1. amorphous In-Zn oxide (In:Zn = 5:1), 60 In atoms, defect-free, quenched sample 5: r2SCAN (remark: not checked against measurements; a learned potential made the glass) atom-to-atom spread (1σ) of the initial-state In 1s shift 0.26 eV, min. In 1s ΔEB (initial state, vs. mean) -0.73 eV, maximum ΔEB(In 1s) (initial-state, relative to the atoms' mean) 0.71 eV